First-principles data

zinc-blende Ge₀.₅Si₀.₅, Cu incorporated on the Ge sublattice (CuGe), using elemental reference phases for the atomic chemical potentials
functional: r²SCAN with HSE06 band edges
remark: not checked against measurements
formation energy (EF = Eg/2): 1.95 eV
preferred defect charge q with the electron chemical potential at mid-gap: -1 e

ZnInGaO₄ (No. 160), Rh incorporated on the In sublattice (RhIn), using elemental reference phases for the atomic chemical potentials
functional: rev-vdW-DF2 with HSE06 band edges
remark: not checked against measurements
formation energy (EF = Eg/2): 2.25 eV
preferred defect charge q with the electron chemical potential at mid-gap: 0.00 e

zinc-blende GaP (F-43m), interstitial Ti, with the pure elements as reservoirs
functional: r²SCAN with HSE06 band edges
remark: a lower state may be missing; not checked against measurements
formation energy (EF = Eg/2): 1.79 eV
preferred defect charge q with the electron chemical potential at mid-gap: 1 e

rutile TiO2 (P42/mnm), interstitial Zn, with the pure elements as reservoirs
functional: r²SCAN with HSE06 band edges
remark: a lower state may be missing; not checked against measurements
formation energy (EF = Eg/2): -0.85 eV
preferred defect charge q with the electron chemical potential at mid-gap: 2 e

ferroelectric LiNbO3 (R3c), interstitial As, with the pure elements as reservoirs
functional: DFT-HSE06
remark: a lower state may be missing; an unsure finite-size correction; the guest may have taken a host atom's site; not checked against measurements
formation energy (EF = Eg/2): -0.34 eV
preferred defect charge q with the electron chemical potential at mid-gap: 5 e
formation energy at the VBM for charge state +5: -13.42 eV

alpha-GeTe (No. 160), Ru interstitial (Ruᵢ), using elemental reference phases for the atomic chemical potentials
functional: r²SCAN+rVV10 with HSE06 band edges
remark: a lower state may be missing; not checked against measurements
formation energy (EF = Eg/2): 1.38 eV
preferred defect charge q with the electron chemical potential at mid-gap: 0.00 e

tetragonal ZrO₂, Zn incorporated on the Zr sublattice (ZnZr), growth conditions chosen to minimise the dopant's formation energy, chemical potentials of -2.18 eV (Zn) and -8.96 eV (Zr) referenced to the elements
functional: r²SCAN with HSE06 band edges
remark: not checked against measurements
formation energy (EF = Eg/2): 0.44 eV

3C-SiC, Ti incorporated on the C sublattice (TiC), using elemental reference phases for the atomic chemical potentials
functional: r²SCAN with HSE06 band edges
remark: not checked against measurements
formation energy (EF = Eg/2): 5.85 eV
preferred defect charge q with the electron chemical potential at mid-gap: 2 e